Calculated properties

1. VBa2Se5 (Cm): r2SCAN+rVV10 average net Bader charge per Ba atom 1.47 e, average net Bader charge per V atom 1.42 e, average net Bader charge per Se atom -0.87 e
2. Hf3Ti4TaN8 (R-3m): DFT (r2SCAN) average net Bader charge per Hf atom 2.09 e, average net Bader charge per Ti atom 1.78 e, average net Bader charge per Ta atom 2.01 e, average net Bader charge per N atom -1.92 e
3. Al3Ni4Si (P4/mmm): DFT (r2SCAN) average net Bader charge per Ni atom -1.50 e, average net Bader charge per Al atom 1.88 e, average net Bader charge per Si atom 0.35 e
4. PdPt2Ag (R-3m): DFT (r2SCAN) average net Bader charge per Pd atom 0.12 e, average net Bader charge per Pt atom -0.17 e, average net Bader charge per Ag atom 0.22 e
5. ordered inverse spinel SnZn2O4 (P4122): DFT (r2SCAN) average net Bader charge per Zn atom 1.34 e, average net Bader charge per Sn atom 2.53 e, average net Bader charge per O atom -1.30 e
6. C10H5ClO3 (P-1): r2SCAN+rVV10 average net Bader charge per C atom 0.31 e, average net Bader charge per H atom 0.13 e, average net Bader charge per O atom -1.19 e, average net Bader charge per Cl atom -0.20 e
7. GaCu2CaSi (Imm2): DFT (r2SCAN) average net Bader charge per Ca atom 1.39 e, average net Bader charge per Cu atom -0.40 e, average net Bader charge per Ga atom -0.01 e, average net Bader charge per Si atom -0.58 e
8. SnCrLiF6 (P312): r2SCAN+U average net Bader charge per Li atom 0.92 e, average net Bader charge per Cr atom 2.05 e, average net Bader charge per Sn atom 1.73 e, average net Bader charge per F atom -0.78 e
9. ThLi5P3 (Cmcm): DFT (r2SCAN) average net Bader charge per Li atom 0.86 e, average net Bader charge per Th atom 2.05 e, average net Bader charge per P atom -2.11 e
10. ZnRhNb (Imm2): DFT (r2SCAN) average net Bader charge per Nb atom 1.01 e, average net Bader charge per Rh atom -0.94 e, average net Bader charge per Zn atom -0.07 e
11. C15H15NO3 (P21): r2SCAN+rVV10 average net Bader charge per C atom 0.26 e, average net Bader charge per H atom 0.06 e, average net Bader charge per O atom -1.21 e, average net Bader charge per N atom -1.28 e
12. SnO (Pca21): r2SCAN+rVV10 average net Bader charge per Sn atom 1.33 e, average net Bader charge per O atom -1.33 e